Simulation summary

Task: estimate the DFT (PBEsol) result for the Ta-W-Co compound TaWCo4 (P63mc).
Answer: bulk modulus B 297 GPa

Q: What does DFT (r2SCAN) give for a neutral Nb-on-Ru antisite (13-fold site) in NbRu3Si2 (P4/mmm) (24-atom cell)?
A: The average nearest-neighbor outward relaxation at the defect site is 0.036 angstrom and the maximum host-atom displacement is 0.103 angstrom.

Task: estimate the DFT (LDA) result for HfVS2Se2 (Cm) (remark: doubtful: it includes the strain energy of another functional's geometry).
Answer: ΔH_f -1.1 eV atom⁻¹

Q: What does HISS give for a (110)-oriented surface of Ba-La-Ag compound Ba3LaAg4 (P4/mmm) (5.6 Å slab)?
A: The theoretical band gap is 0.0 eV.

Q: What does DFT (LDA) give for vanadium incorporated on the zirconium sublattice (next to 6 S) in Zr3S4Se2 (P-3m1) (16.7% V doping)?
A: The total spin moment m_s of the cell is 1.019 Bohr magnetons and the maximum local spin moment is 1.289 Bohr magnetons.

Q: What does r2SCAN+SOC give for a (101)-oriented surface of Mg-Ta-Rh compound MgTa4Rh5 (P4/mmm) (11.4 Å slab) (remark: doubtful: it includes the strain energy of another functional's geometry)?
A: The specific surface energy is 2.5 J m⁻².

Q: What does DFT (r2SCAN) give for the Pd-Au-In compound Pd4Au3In2 (C2/m)?
A: The a is 8.489 angstrom, the b is 4.228 angstrom, the cell parameter along the c axis is 8.576 angstrom, the crystal density is 13.67 g/cm^3, the mean NN distance is 2.776 angstrom and the interaxial angle β in the conventional cell is 100.4 °.

Q: What does DFT (LDA) give for a Pb3SnS2Se2(110) slab (P4/mmm) (8.9 Å slab)?
A: The theoretical E_g^dir is 0.584 eV.